Simulation summary

compound, space group, system, theory, result
AlTaO4, I-4m2, -, DFT (PBE), wavenumber of the lowest-lying optical phonon at the Brillouin zone centre (negative if imaginary) 168.2 cm⁻¹; ⟨ε∞⟩ 4.414; long-wavelength refractive index n∞ averaged over polarisation directions 2.101; refractive index difference ne − no 0.009
TaMoCo2, Cmmm, -, DFT (PBE), wavenumber of the lowest-lying optical phonon at the Brillouin zone centre (negative if imaginary) 57.26 cm⁻¹
Sc3Ga2N5, C2/m, at the lattice parameters of Sc3Al2N5, DFT (PBE), wavenumber of the lowest-lying optical phonon at the Brillouin zone centre (negative if imaginary) 121.6 cm⁻¹; ⟨ε∞⟩ 9.461
ZnAl2Se4, I-4, -3% uniaxial deformation along [001], DFT (PBE), wavenumber of the lowest-lying optical phonon at the Brillouin zone centre (negative if imaginary) 80.56 cm⁻¹
MoNiSi, F-43m, at the lattice parameters of MoIrSi, MACE-MPA-0 (machine-learned potential), wavenumber of the lowest-lying optical phonon at the Brillouin zone centre (negative if imaginary) 83.69 cm⁻¹
Zn2STe, R3m, -, DFT (PBEsol), wavenumber of the lowest-lying optical phonon at the Brillouin zone centre (negative if imaginary) 54.81 cm⁻¹
ZrAlB4, Pmmm, under biaxial strain of +2% in the (001) plane, DFT (PBE), wavenumber of the lowest-lying optical phonon at the Brillouin zone centre (negative if imaginary) 118.7 cm⁻¹
In2PAs, P-4m2, -, PBEsol+D3, wavenumber of the lowest-lying optical phonon at the Brillouin zone centre (negative if imaginary) 52.25 cm⁻¹